{"compound": "monoclinic Cd6ZnHg3Se2Te8", "space_group": "#5", "method": "r²SCAN", "ρ [g/cm3]": 6.287, "mean nearest-neighbor separation [Å]": 2.745, "a [Å]": 6.448, "lattice constant b [Å]": 32.02, "cell length c [Å]": 6.447, "conventional unit cell angle β [deg]": 90.01}